Calculations on Ba2Lu2O5 (P4/mmm) (+3% biaxial strain in the (001) plane, other dimensions held) with DSH+SOC yield a calculated energy band gap of 4.66 eV.